At the r²SCAN+U level, SrFe2(PO4)2 (space group P21/c) shows a Bader volume averaged over Sr sites of 17.0 Å3, a Bader volume averaged over Fe sites of 10.3 Å3, a Bader volume averaged over P sites of 2.8 Å3 and a Bader volume averaged over O sites of 14.6 Å3.
According to DFT (r2SCAN), triclinic NaRu2(P2O7)2 (space group P-1) has a Bader volume averaged over Na sites of 9.9 Å3, a Bader volume averaged over Ru sites of 11.2 Å3, a Bader volume averaged over P sites of 2.8 Å3 and a Bader volume averaged over O sites of 15.1 Å3.